First-principles data

As in place of one Al atom 5.4 Å below the Al-terminated Al3Ti(110) surface by BEEF-vdW on rescaled rev-vdW-DF2 geometries (remark: the same calculation in rev-vdW-DF2 missed its lab check on pure metals) -> substitution energy (As taken from gaseous AsH3 minus 3/2 H2, Al returned to solid Al) -0.80 eV